With WC, we obtain for VRu<sub>2</sub>Zn (P4/mmm) a mean density of states in a window of roughly ±0.2 eV centred on E<sub>F</sub> of 0.697 states/eV per atom and a Fermi velocity averaged over the Fermi surface of 3.466 10⁵ m/s.
Calculations on MAX-phase V<sub>2</sub>CGe (at 6 GPa) with revTPSS yield a mean density of states in a window of roughly ±0.2 eV centred on E<sub>F</sub> of 0.614 states/eV per atom.
Calculations on Ti<sub>2</sub>NiAu (P4mm) with WC yield a mean density of states in a window of roughly ±0.2 eV centred on E<sub>F</sub> of 0.766 states/eV per atom and a Fermi velocity averaged over the Fermi surface of 2.855 10⁵ m/s.
With HSE06, we obtain for PtPdSi<sub>4</sub> (P4/mmm) (at 5 GPa) a mean density of states in a window of roughly ±0.2 eV centred on E<sub>F</sub> of 0.190 states/eV per atom.